Calculated properties

Tl2Mn2(SO4)3 [P213, #198] by r2SCAN+U+rVV10 -> heat of formation -1.7 eV/atom
ThCuAsSe [Pnma] by r²SCAN -> heat of formation -1.2 eV/atom
Cr2Au2C [P-3m1, #164] by r²SCAN -> heat of formation 0.0 eV/atom
CaAgAl [P-6m2] by r²SCAN -> heat of formation -0.3 eV/atom
alpha-HgCrO4 by r²SCAN -> heat of formation -1.3 eV/atom
V3O4 [I41/amd, #141] by r²SCAN -> heat of formation -2.5 eV/atom
Sc6RuTe2 [P-62m, #189] by r²SCAN -> heat of formation -0.8 eV/atom
LiSc2O3 [C2/m, #12] by r²SCAN -> heat of formation -3.2 eV/atom
Ba2Sr4PbBiON [Pmmm] by r2SCAN+rVV10 -> heat of formation -1.4 eV/atom
Nb3V2Ge [C2/c, #15] by r²SCAN -> heat of formation -0.3 eV/atom
FeScO3 [Cm] by r²SCAN -> heat of formation -2.7 eV/atom
GaHfF7 [Pmna, #53] by r2SCAN+rVV10 -> heat of formation -3.6 eV/atom
RuNF2 [Pmma] by r2SCAN+rVV10 -> heat of formation -1.1 eV/atom
CoInF7 [Imm2, #44] by r2SCAN+U+rVV10 -> heat of formation -2.2 eV/atom
Hf2SnO5 [P21/c, #14] by r2SCAN+rVV10 -> heat of formation -3.2 eV/atom
Ti2Ge2O5 [P-4m2] by r2SCAN+U -> heat of formation -2.5 eV/atom